DFT results

With PET-OMAD-S (machine-learned potential), we obtain for In₂AsP in P4̄m2 (-1.2% equibiaxial strain in (001)) a lowest optical phonon frequency at Γ (imaginary shown as negative) of 57.56 cm⁻¹.
Calculations on Hg₃PSb in Pmm2 with PET-MAD-S 1.6 (machine-learned potential) (remark: without LO-TO splitting) yield a maximum zone-center phonon frequency (no LO-TO splitting) of 196 cm⁻¹.
Calculations on the vanadium germanide VGe₃ in Pm3̄n with r²SCAN (remark: doubtful: it includes the strain energy of another functional's geometry) yield a formation enthalpy of 0.27 eV per atom.
Calculations on zirconium monocarbide (ZrC) in Fm3̄m (cell parameters taken from TiC) with GGA-PBEsol yield a N(E) within ~0.2 eV of EF of 0.127 states/eV per atom.
Calculations on intermetallic Re₃Ru₅ in Pmm2 with DFT-LDA yield a cell volume per atom of 13.6 A^3/atom.
Calculations on a 2D form of Sb₄Se₃Te₃ (+1.5% in-plane biaxial strain) with HSE06@PBE yield an ionisation energy of 5.38 eV.
Calculations on tetragonal zirconium oxysulfide in P4/nmm (+1.5% biaxial strain in (001), no Poisson relaxation) with r²SCAN yield a me* of 0.46 m0.
Calculations on a 2D form of BiSbSe₂Te (-1% in-plane biaxial strain) with optB86b-vdW yield a conduction band minimum below the vacuum level of 4.81 eV.